Simulation summary

* Zr4SeS (P-6m2): PET-MAD-S 1.6 (machine-learned potential) lowest optical phonon at the zone centre (negative if imaginary) 71.36 cm⁻¹
* RhAsSe (P213), +1.5% biaxial strain in the (111) plane, other dimensions held: MN12-SX calculated smallest direct gap 2.198 eV
* NiAs-type NbS (P63/mmc), +2% uniaxial strain along [1-100], other dimensions held: r²SCAN mean distance to the nearest neighbour 2.537 Å, shortest distance from S to its first shell of neighbours 2.537 Å, longest distance from S to its first shell of neighbours 2.542 Å
* Sn3TiS8 (R-3m): r²SCAN calculated smallest direct gap 0.914 eV